First-principles data

Q: What does LAK on r2SCAN geometries give for an O atom (bonded to 1 In, 2 Ga and 1 Zn; 3.01 Å from the defect) at interstitial H (charge +1; as a hydroxyl; nearest metals Ga at 2.4 Å, Ga at 2.7 Å, Zn at 2.7 Å, Ga at 2.8 Å and Ga at 3.2 Å) in a-InGaZnO4 (remark: such values missed their lab check; a learned potential made the glass; includes a lasting rearrangement of the glass)?
A: The ¹⁷O quadrupolar coupling constant C_Q is -2.76 MHz.